With r²SCAN, we obtain for Ba4PBiO (space group I4mm) a V/N of 35.2 Å³/atom. Calculations on NiSn (space group Cmcm) with GGA-PBEsol yield a DOS near EF (about ±0.2 eV) of 0.483 states/eV per atom and a mean Fermi speed of 6.314 10⁵ m/s. With PBEsol+SOC, we obtain for Zr3Sn (space group Pm-3m) a DOS near EF (about ±0.2 eV) of 1.270 states/eV per atom and a mean Fermi speed of 3.035 10⁵ m/s. With r²SCAN, we obtain for Hf8Rh2AgAu (space group I4/mmm) (-3% biaxial strain in the (110) plane) a minimum optical phonon frequency ω_min at the Γ point (imaginary modes negative) of 58.60 cm-1.